Relaxed structures from a DFT study of Be on Ga's site at the Ga core of the Lomer edge dislocation in GaAs (F-43m)

They can include metastable forms and reference structures, such as a clean host or a free molecule. Learned potentials proposed many of the starting structures, and made any amorphous part.

The defect in the dipole's cell (As280BeGa279, charge +1), relaxed in r2SCAN:
560
Lattice="19.9079 -20.1493 -2.0116 19.9108 20.1493 1.9971 0 0 16.0337" pbc="T T T"
As 10.615 -5.305 -0.15
Ga 8.777 -1.527 -0.054
Ga 12.454 -1.527 -0.054
Ga 19.948 -18.002 -0.006
As 22.046 -16.564 -0.008
As 18.073 -16.51 -0.007
Ga 24.434 -12.283 -0.009
Ga 20.44 -12.25 -0.008
Ga 16.543 -12.14 -0.006
Ga 12.63 -11.978 -0.005
As 26.511 -10.881 -0.01
As 18.531 -10.755 -0.007
As 22.454 -10.814 -0.009
As 10.615 -10.673 -0.006
As 14.636 -10.676 -0.007
Ga 8.668 -6.663 -0.015
Ga 12.562 -6.662 -0.017
Ga 16.501 -6.57 -0.007
Ga 20.372 -6.48 -0.009
Ga 24.38 -6.468 -0.01
Ga 28.469 -6.375 -0.011
Ga 32.582 -6.375 -0.012
As 6.733 -5.237 -0.01
As 14.498 -5.237 -0.013
As 18.356 -5.042 -0.008
As 22.319 -5.028 -0.009
As 26.357 -4.973 -0.01
As 34.693 -4.974 -0.012
As 30.525 -4.852 -0.011
Ga 5.483 -0.843 -0.004
Ga 15.749 -0.843 -0.008
Ga 1.525 -0.748 -0.001
Ga 19.707 -0.748 -0.008
Ga 23.732 -0.698 -0.009
Ga 37.319 -0.698 -0.014
Ga 27.821 -0.619 -0.01
Ga 33.231 -0.619 -0.012
Ga 10.615 -4.122 1.913
As 19.551 -19.402 1.998
Ga 18.29 -15.094 1.997
Ga 22.257 -15.14 1.997
As 20.328 -13.672 1.996
As 24.348 -13.738 1.994
As 16.475 -13.517 1.999
Ga 18.531 -9.363 1.997
Ga 22.457 -9.368 1.995
Ga 26.502 -9.39 1.995
Ga 30.525 -9.395 1.994
Ga 10.615 -9.333 1.999
Ga 14.619 -9.327 1.993
As 8.614 -8.007 1.989
As 12.616 -8.006 1.987
As 16.577 -7.936 1.998
As 20.472 -7.902 1.996
As 24.464 -7.928 1.995
As 28.511 -7.872 1.994
Ga 6.807 -3.902 2.005
Ga 14.424 -3.902 2.003
Ga 18.175 -3.638 1.999
Ga 22.136 -3.599 1.996
Ga 26.223 -3.518 1.994
Ga 34.828 -3.519 1.992
Ga 30.526 -3.359 1.993
As 5.113 -2.222 2.012
As 16.118 -2.222 2.008
As 20.052 -2.149 1.999
As 24.06 -2.117 1.996
As 36.99 -2.117 1.991
As 28.224 -2.021 1.994
As 32.827 -2.021 1.992
Ga 8.206 1.925 2.042
Ga 13.026 1.924 2.039
Ga 4.057 2.102 2.011
Ga 17.175 2.102 2.005
Ga 21.192 2.147 1.997
Ga 25.129 2.206 1.996
Ga 35.922 2.207 1.99
Ga 28.792 2.684 1.994
Ga 32.259 2.683 1.993
As 10.616 3.127 2.007
As 6.252 3.468 2
As 14.979 3.467 1.997
As 19.094 3.585 1.998
As 23.067 3.639 1.997
As 26.769 3.934 1.994
As 34.282 3.934 1.992
As 30.525 4.279 1.993
Ga 8.602 7.728 2.003
Ga 12.632 7.728 2.002
Ga 16.708 7.866 1.999
Ga 20.701 7.899 1.997
Ga 24.598 8.009 1.995
Ga 28.512 8.171 1.994
As 10.617 9.249 2.001
As 14.63 9.268 1.999
As 18.687 9.335 1.998
As 22.609 9.394 1.995
As 26.505 9.472 1.993
Ga 24.641 13.579 1.995
Ga 16.762 13.68 1.999
Ga 20.769 13.669 1.997
As 18.823 15.121 1.997
As 22.786 15.107 1.995
As 8.809 -2.571 2.077
As 12.421 -2.571 2.077
Ga 19.947 -18.001 4.003
As 22.042 -16.563 4.001
As 18.071 -16.509 4.002
Ga 24.434 -12.283 3.999
Ga 20.439 -12.249 4.001
Ga 16.541 -12.138 4.001
Ga 12.63 -11.978 4.003
As 26.511 -10.881 3.999
As 18.531 -10.754 4.002
As 22.454 -10.814 3.999
As 10.615 -10.672 4.004
As 14.634 -10.672 3.999
Ga 8.64 -6.684 4.002
Ga 12.591 -6.684 4
Ga 16.506 -6.574 4.004
Ga 20.374 -6.481 4.001
Ga 24.381 -6.468 3.999
Ga 28.469 -6.375 3.998
Ga 32.581 -6.375 3.997
As 10.615 -5.355 3.991
As 6.725 -5.239 4.018
As 14.505 -5.239 4.016
As 18.359 -5.043 4.005
As 22.32 -5.028 4.001
As 26.357 -4.973 3.998
As 34.693 -4.974 3.997
As 30.525 -4.852 3.997
Ga 9.401 -1.199 4.049
Ga 11.83 -1.2 4.049
Ga 5.535 -0.826 4.016
Ga 15.695 -0.825 4.012
Ga 1.532 -0.743 4.01
Ga 19.7 -0.744 4.003
Ga 23.732 -0.698 4
Ga 37.319 -0.698 3.995
Ga 27.821 -0.619 3.999
Ga 33.231 -0.618 3.996
As 7.735 0.535 4.02
As 13.496 0.535 4.017
As 3.671 0.698 4.01
As 17.56 0.698 4.004
As 21.589 0.747 4.001
As 25.624 0.819 4
As 35.428 0.82 3.995
As 29.282 1.346 3.998
As 31.768 1.346 3.997
Ga 10.616 4.653 4.019
Ga 6.407 4.914 4.008
Ga 14.826 4.914 4.005
Ga 18.884 5.009 4.003
Ga 22.852 5.055 4.001
Ga 26.68 5.307 3.999
Ga 34.372 5.306 3.996
Ga 30.526 5.579 3.997
As 8.581 6.221 4.007
As 12.651 6.221 4.006
As 16.792 6.411 4.002
As 20.813 6.476 4.001
As 24.665 6.632 3.999
As 28.516 6.838 3.998
As 32.536 6.838 3.996
Ga 14.641 10.759 4.004
Ga 18.685 10.78 4.002
Ga 22.61 10.786 4
Ga 26.523 10.822 3.993
As 16.677 12.22 4.003
As 20.67 12.247 4.001
As 24.564 12.213 3.999
As 12.631 12.277 4.004
Ga 22.967 16.511 4.003
Ga 19.006 16.55 4.002
As 21.09 18 4.003
As 19.552 -19.403 6.006
Ga 18.287 -15.091 6.006
Ga 22.256 -15.139 6.005
As 20.327 -13.672 6.005
As 24.347 -13.737 6.004
As 16.472 -13.513 6.008
Ga 18.531 -9.362 6.007
Ga 22.457 -9.368 6.004
Ga 26.501 -9.39 6.003
Ga 30.525 -9.395 6.002
Ga 10.615 -9.335 6.01
Ga 14.623 -9.332 6.007
As 8.61 -8.014 6.012
As 12.62 -8.014 6.01
As 16.577 -7.935 6.01
As 20.472 -7.902 6.006
As 24.464 -7.928 6.003
As 28.511 -7.872 6.002
Ga 10.615 -4.033 6.013
Ga 6.838 -3.866 6.013
Ga 14.394 -3.865 6.012
Ga 18.169 -3.629 6.007
Ga 22.135 -3.597 6.005
Ga 26.223 -3.518 6.003
Ga 34.828 -3.518 6.001
Ga 30.526 -3.358 6.002
As 8.79 -2.518 6.015
As 12.441 -2.519 6.015
As 5.115 -2.217 6.016
As 16.116 -2.216 6.012
As 20.052 -2.148 6.006
As 24.06 -2.117 6.004
As 36.99 -2.117 5.999
As 28.224 -2.021 6.003
As 32.827 -2.021 6.001
Ga 8.185 1.922 6.025
Ga 13.047 1.923 6.022
Ga 4.051 2.102 6.016
Ga 17.181 2.101 6.009
Ga 21.194 2.148 6.006
Ga 25.13 2.207 6.005
Ga 35.921 2.208 5.999
Ga 28.792 2.684 6.003
Ga 32.258 2.683 6.001
As 10.616 3.114 6.013
As 6.24 3.471 6.012
As 14.992 3.47 6.009
As 19.098 3.586 6.006
As 23.069 3.64 6.006
As 26.769 3.935 6.003
As 34.281 3.934 6.001
As 30.525 4.28 6.002
Ga 8.601 7.727 6.012
Ga 12.633 7.727 6.011
Ga 16.708 7.865 6.007
Ga 20.702 7.899 6.006
Ga 24.6 8.011 6.002
Ga 28.511 8.171 6.002
As 10.617 9.248 6.01
As 14.631 9.268 6.008
As 18.687 9.335 6.007
As 22.61 9.395 6.004
As 26.507 9.477 6
Ga 24.635 13.575 6.005
Ga 16.762 13.681 6.008
Ga 20.768 13.668 6.006
As 18.822 15.121 6.007
As 22.782 15.106 6.008
Ga 19.947 -18.002 8.009
As 22.043 -16.564 8.009
As 18.071 -16.51 8.009
Ga 24.432 -12.281 8.008
Ga 20.439 -12.249 8.009
Ga 16.539 -12.136 8.013
Ga 12.63 -11.977 8.013
As 26.51 -10.88 8.007
As 18.53 -10.754 8.011
As 22.453 -10.813 8.008
As 10.615 -10.672 8.015
As 14.632 -10.669 8.017
Ga 8.639 -6.675 8.018
Ga 12.592 -6.674 8.016
Ga 16.497 -6.563 8.012
Ga 20.371 -6.478 8.009
Ga 24.38 -6.468 8.007
Ga 28.469 -6.374 8.006
Ga 32.582 -6.374 8.005
As 10.615 -5.352 8.029
As 6.73 -5.225 8.017
As 14.5 -5.225 8.015
As 18.356 -5.04 8.011
As 22.319 -5.028 8.009
As 26.357 -4.973 8.007
As 34.693 -4.974 8.005
As 30.525 -4.852 8.006
Ga 9.4 -1.24 8.02
Ga 11.832 -1.24 8.02
Ga 5.548 -0.82 8.018
Ga 15.682 -0.82 8.013
Ga 1.535 -0.742 8.017
Ga 19.696 -0.742 8.01
Ga 23.731 -0.698 8.008
Ga 37.32 -0.698 8.004
Ga 27.821 -0.619 8.007
Ga 33.231 -0.618 8.005
As 7.751 0.526 8.017
As 13.48 0.526 8.014
As 3.675 0.696 8.017
As 17.556 0.696 8.01
As 21.588 0.746 8.009
As 25.624 0.818 8.009
As 35.428 0.819 8.003
As 29.281 1.346 8.006
As 31.768 1.345 8.005
Ga 10.616 4.645 8.016
Ga 6.404 4.914 8.017
Ga 14.829 4.914 8.014
Ga 18.885 5.01 8.011
Ga 22.854 5.058 8.01
Ga 26.68 5.308 8.007
Ga 34.371 5.308 8.005
Ga 30.526 5.58 8.006
As 8.581 6.219 8.015
As 12.651 6.218 8.013
As 16.794 6.412 8.012
As 20.814 6.477 8.01
As 24.668 6.637 8.009
As 28.516 6.84 8.007
As 32.536 6.84 8.005
Ga 14.641 10.76 8.012
Ga 18.685 10.78 8.011
Ga 22.61 10.787 8.009
Ga 26.519 10.817 8.007
As 16.678 12.221 8.012
As 20.669 12.247 8.011
As 24.564 12.214 8.011
As 12.631 12.277 8.013
Ga 22.973 16.52 8.011
Ga 19.007 16.552 8.011
As 21.09 18.001 8.01
As 19.552 -19.403 10.014
Ga 18.289 -15.094 10.013
Ga 22.257 -15.139 10.012
As 20.328 -13.672 10.013
As 24.347 -13.736 10.012
As 16.475 -13.517 10.015
Ga 18.529 -9.361 10.015
Ga 22.456 -9.367 10.012
Ga 26.501 -9.39 10.011
Ga 30.525 -9.395 10.009
Ga 10.615 -9.328 10.018
Ga 14.614 -9.32 10.023
As 8.618 -7.998 10.032
As 12.612 -7.998 10.03
As 16.575 -7.934 10.015
As 20.47 -7.901 10.014
As 24.464 -7.928 10.012
As 28.511 -7.872 10.01
Ga 6.845 -3.864 10.022
Ga 14.387 -3.864 10.02
Ga 18.165 -3.627 10.013
Ga 22.134 -3.597 10.013
Ga 26.223 -3.518 10.011
Ga 34.828 -3.518 10.009
Ga 30.526 -3.358 10.01
As 8.798 -2.521 10.018
As 12.433 -2.522 10.018
As 5.119 -2.217 10.018
As 16.112 -2.217 10.013
As 20.051 -2.148 10.014
As 24.06 -2.117 10.012
As 36.991 -2.117 10.007
As 28.224 -2.021 10.011
As 32.827 -2.021 10.009
Ga 8.187 1.912 10.015
Ga 13.045 1.912 10.012
Ga 4.052 2.101 10.019
Ga 17.18 2.101 10.012
Ga 21.193 2.147 10.013
Ga 25.13 2.207 10.013
Ga 35.922 2.208 10.007
Ga 28.792 2.684 10.01
Ga 32.258 2.683 10.009
As 10.616 3.11 10.017
As 6.243 3.466 10.02
As 14.989 3.466 10.017
As 19.097 3.585 10.014
As 23.069 3.639 10.013
As 26.769 3.934 10.011
As 34.281 3.934 10.009
As 30.525 4.28 10.01
Ga 8.601 7.728 10.016
Ga 12.633 7.728 10.015
Ga 16.709 7.868 10.015
Ga 20.703 7.9 10.014
Ga 24.602 8.014 10.014
Ga 28.511 8.172 10.012
As 10.617 9.249 10.017
As 14.631 9.269 10.016
As 18.688 9.336 10.016
As 22.611 9.396 10.013
As 26.509 9.48 10.017
Ga 24.645 13.586 10.013
Ga 16.763 13.681 10.016
Ga 20.771 13.671 10.015
As 18.823 15.122 10.015
As 22.785 15.109 10.014
Ga 10.616 -4.055 10.07
Ga 19.948 -18.002 12.017
As 22.045 -16.564 12.017
As 18.073 -16.51 12.017
Ga 24.434 -12.282 12.015
Ga 20.44 -12.249 12.018
Ga 16.543 -12.14 12.018
Ga 12.629 -11.977 12.02
As 26.511 -10.881 12.015
As 18.531 -10.754 12.019
As 22.454 -10.813 12.016
As 10.615 -10.671 12.021
As 14.636 -10.677 12.018
Ga 8.684 -6.643 12.033
Ga 12.547 -6.642 12.031
Ga 16.499 -6.569 12.02
Ga 20.37 -6.478 12.017
Ga 24.38 -6.468 12.016
Ga 28.469 -6.374 12.015
Ga 32.582 -6.375 12.014
As 6.733 -5.239 12.015
As 14.498 -5.24 12.013
As 18.354 -5.041 12.016
As 22.318 -5.028 12.017
As 26.357 -4.973 12.015
As 34.694 -4.973 12.013
As 30.525 -4.852 12.014
Ga 9.401 -1.227 12.008
Ga 11.831 -1.228 12.008
Ga 5.542 -0.822 12.016
Ga 15.689 -0.822 12.011
Ga 1.534 -0.743 12.024
Ga 19.697 -0.743 12.017
Ga 23.73 -0.698 12.016
Ga 37.321 -0.698 12.011
Ga 27.82 -0.619 12.015
Ga 33.231 -0.618 12.013
As 7.743 0.519 12.017
As 13.487 0.519 12.014
As 3.673 0.696 12.023
As 17.558 0.697 12.016
As 21.588 0.747 12.017
As 25.623 0.818 12.017
As 35.429 0.819 12.011
As 29.281 1.346 12.015
As 31.768 1.346 12.014
Ga 10.616 4.653 12.008
Ga 6.405 4.917 12.019
Ga 14.828 4.916 12.015
Ga 18.884 5.01 12.017
Ga 22.852 5.055 12.017
Ga 26.68 5.307 12.015
Ga 34.371 5.306 12.013
Ga 30.526 5.579 12.014
As 8.581 6.222 12.02
As 12.652 6.222 12.018
As 16.794 6.412 12.019
As 20.813 6.477 12.018
As 24.666 6.632 12.015
As 28.516 6.838 12.015
As 32.535 6.838 12.013
Ga 14.641 10.759 12.02
Ga 18.686 10.781 12.02
Ga 22.613 10.789 12.017
Ga 26.528 10.829 12.023
As 16.678 12.221 12.02
As 20.671 12.248 12.018
As 24.566 12.216 12.016
As 12.631 12.278 12.021
Ga 22.977 16.522 12.017
Ga 19.009 16.553 12.019
As 21.091 18.001 12.017
As 10.615 -5.263 12.149
As 8.936 -2.693 13.939
As 12.295 -2.694 13.939
As 19.55 -19.402 14.022
Ga 18.29 -15.094 14.022
Ga 22.258 -15.14 14.021
As 20.329 -13.673 14.021
As 24.349 -13.738 14.02
As 16.475 -13.517 14.023
Ga 18.531 -9.362 14.023
Ga 22.457 -9.368 14.02
Ga 26.502 -9.39 14.019
Ga 30.525 -9.395 14.018
Ga 10.615 -9.328 14.025
Ga 14.621 -9.332 14.021
As 8.606 -8.013 14.021
As 12.624 -8.013 14.019
As 16.577 -7.937 14.023
As 20.472 -7.902 14.021
As 24.465 -7.928 14.02
As 28.511 -7.872 14.019
Be 10.616 -4.089 14.046
Ga 6.855 -3.88 14.014
Ga 14.377 -3.88 14.012
Ga 18.158 -3.635 14.019
Ga 22.13 -3.598 14.021
Ga 26.222 -3.518 14.019
Ga 34.83 -3.519 14.017
Ga 30.526 -3.359 14.018
As 5.136 -2.224 14.017
As 16.095 -2.224 14.012
As 20.042 -2.151 14.02
As 24.056 -2.117 14.021
As 36.994 -2.117 14.016
As 28.223 -2.022 14.019
As 32.828 -2.022 14.017
Ga 8.199 1.93 13.98
Ga 13.033 1.93 13.977
Ga 4.056 2.103 14.019
Ga 17.176 2.103 14.013
Ga 21.192 2.147 14.02
Ga 25.129 2.207 14.021
Ga 35.922 2.207 14.015
Ga 28.792 2.684 14.019
Ga 32.258 2.683 14.018
As 10.616 3.127 14.017
As 6.248 3.473 14.026
As 14.983 3.472 14.023
As 19.095 3.586 14.022
As 23.068 3.639 14.021
As 26.769 3.934 14.02
As 34.281 3.934 14.017
As 30.525 4.279 14.018
Ga 8.602 7.728 14.024
Ga 12.632 7.728 14.022
Ga 16.708 7.866 14.023
Ga 20.702 7.9 14.022
Ga 24.598 8.009 14.019
Ga 28.512 8.172 14.019
As 10.617 9.25 14.025
As 14.63 9.268 14.024
As 18.687 9.335 14.024
As 22.61 9.395 14.021
As 26.505 9.472 14.019
Ga 24.643 13.58 14.021
Ga 16.763 13.681 14.024
Ga 20.771 13.671 14.023
As 18.823 15.122 14.023
As 22.787 15.107 14.019
As 7.724 0.588 16.024
As 13.508 0.587 16.021
As 3.657 0.711 16.032
As 17.574 0.711 16.026
As 21.59 0.748 16.025
As 25.624 0.818 16.025
As 35.428 0.819 16.02
As 29.282 1.346 16.023
As 31.768 1.346 16.022
Ga 10.616 4.654 16.028
Ga 6.409 4.917 16.03
Ga 14.824 4.917 16.027
Ga 18.882 5.009 16.027
Ga 22.851 5.055 16.026
Ga 26.68 5.307 16.024
Ga 34.372 5.307 16.021
Ga 30.526 5.579 16.022
As 8.582 6.223 16.03
As 12.65 6.222 16.029
As 16.791 6.411 16.028
As 20.812 6.476 16.026
As 24.665 6.633 16.024
As 28.516 6.838 16.023
As 32.536 6.838 16.021
Ga 14.641 10.759 16.029
Ga 18.685 10.781 16.028
Ga 22.611 10.787 16.025
Ga 26.52 10.817 16.022
As 16.677 12.221 16.028
As 20.669 12.247 16.026
As 24.564 12.213 16.024
As 12.63 12.277 16.029
Ga 22.984 16.514 16.023
Ga 19.012 16.551 16.027
As 21.1 17.998 16.024
